Task: estimate the LAK result for V_Ti (q = 0) (site 3 of 3) in HfTi₅N₆ in P2/m, no. 10 (24-atom cell, from the pure elements) (remark: doubtful: it includes the strain energy of another functional's geometry).
Answer: E_form 2.2 eV

Q: What does PBEsol give for V_Mo (q = 0) (next to 3 C and 3 N) in TiMoCN in P3m1, no. 156 (32-atom cell, from the pure elements)?
A: The E_form is 5.3 eV.

Task: estimate the PBEsol result for a neutral Zn vacancy (site 3 of 3) in Cd3Zn3S5Se in P3m1 (36-atom cell, from the pure elements).
Answer: E_form 4.0 eV

Q: What does LDA give for a neutral Sc-on-In antisite in Sc2InN3 in Immm (30-atom cell, from the pure elements) (remark: doubtful: it includes the strain energy of another functional's geometry)?
A: The E_form is -4.6 eV.